Simulation summary

According to DFT-PBEsol, orthorhombic FeAlSi2 [#63] has a bulk modulus of 163 GPa.
At the DFT-r2SCAN level, hexagonal YZrNi8B2 [#191] shows a bulk modulus of 189 GPa.